Simulation summary

Compound & Space group & Case & Functional & Volume [Å³ per atom] \\
\hline
monoclinic GaAl$_2$Zn$_6$V$_3$ & C2/m & at 4 GPa & r2SCAN+D3(BJ) & 13 \\
K2TeI4 & I4/mmm & - & PET-MAD-S 1.6 (machine-learned potential) & 45 \\
rhombohedral Ag$_3$Au$_2$ & R$\bar{3}$m & - & HSE06 & 18 \\
trigonal Hf$_2$O & P$\bar{3}$m1 & - & MACE-MPA-0 (machine-learned potential) & 16 \\